We ran DFT (LDA) on a neutral Ti vacancy (next to 4 Sb and 8 Ti) in Ti5In2Sb [I4/mmm] (32-atom cell) and found that its DOS near E_F (about ±0.4 eV) is 1.020 states/eV per atom. We ran hybrid DFT (HSE06) on the neutral Cu self-interstitial in hexagonal SrMgCu2 [P63/mmc] (calculated in a cell of 32 atoms) and found that its DOS near E_F (about ±0.4 eV) is 0.400 states/eV per atom. We ran rev-vdW-DF2 on a Ca-for-Sn substitution in L12 Pt3Sn (substitution level 1/8) and found that its DOS near E_F (about ±0.4 eV) is 0.431 states/eV per atom. We ran optB88-vdW on monoclinic Ba2GeTe5 [Cm] and found that its DOS near E_F (about ±0.4 eV) is 0.156 states/eV per atom. We ran DFT-PBEsol on hexagonal Fe6GaGe [P-6m2] and found that its DOS near E_F (about ±0.4 eV) is 0.799 states/eV per atom, its near-E_F spin polarization is -10.99 % and its maximum site-projected spin moment is 2.154 μ_B. We ran HSE06+D3(BJ) on a Bi-for-Te substitution (next to 1 Ti and 2 Zr) in monoclinic ordered Zr0.5Ti0.5Te2 [P2/m] (substitution level 1/16) and found that its DOS near E_F (about ±0.4 eV) is 0.264 states/eV per atom. We ran DFT (r2SCAN) on a neutral Ga vacancy (site 2 of 3) in La2PdNi3Ga4 [P-4m2] (30-atom cell) and found that its DOS near E_F (about ±0.4 eV) is 0.744 states/eV per atom. We ran DFT (r2SCAN) on HfTaN2 [P-3m1] and found that its DOS near E_F (about ±0.4 eV) is 0.408 states/eV per atom. When B2 NiAl is calculated with rev-vdW-DF2, the DOS near E_F (about ±0.4 eV) is 0.433 states/eV per atom. We ran WC on a Ni-for-Ru substitution in hexagonal Mg3Ru2Ga3 [P-62m] (substitution level 1/6) and found that its DOS near E_F (about ±0.4 eV) is 0.482 states/eV per atom. When tetragonal CaZnIn5 [P4/mmm] is calculated with r2SCAN+D3(BJ), the DOS near E_F (about ±0.4 eV) is 0.382 states/eV per atom. When a Mo-for-Pt substitution in trigonal Pt2Al3 [P-3m1] (substitution level 1/18) is calculated with r2SCAN+rVV10, the DOS near E_F (about ±0.4 eV) is 0.265 states/eV per atom. When a neutral missing N atom (site 2 of 4) in triclinic HfTi2N3 [P-1] (calculated in a cell of 24 atoms) is calculated with DFT (r2SCAN), the DOS near E_F (about ±0.4 eV) is 0.393 states/eV per atom. When tetragonal Ta4Al5 [I4/mmm] is calculated with hybrid DFT (HSE06), the DOS near E_F (about ±0.4 eV) is 0.307 states/eV per atom. We ran r2SCAN+SOC on a Ta-for-Hf substitution in cubic Hf3VC4 [Pm-3m] (substitution level 1/12) and found that its DOS near E_F (about ±0.4 eV) is 0.313 states/eV per atom. We ran HSEsol on orthorhombic CaAu5GaGe [Imm2] and found that its DOS near E_F (about ±0.4 eV) is 0.303 states/eV per atom.